r2SCAN gives FeNi4 in I4/m, tetragonal a density of 8.97 g/cm3, an E_compound − E_competing phases of 44 meV/atom, an E_coh per atom of 4.70 eV per atom and a Fermi-level density of states of 0.99 per eV per atom. Experimentally, Fe0.2Ni0.8 (alloy, fcc, Fm-3m) has a density of 8.65 g/cm³ (298 K).

r2SCAN+rVV10 predicts that In2S2Te (100) in Cc, monoclinic (remark: may be polar) has a γ_surf of 0.57 J/m2.